When the (100) surface plane of orthorhombic As1 Ir1 Te1 (space group #31) (5.9 Å film) is calculated with DFT (r2SCAN), the surface energy is 1.40 J/m2.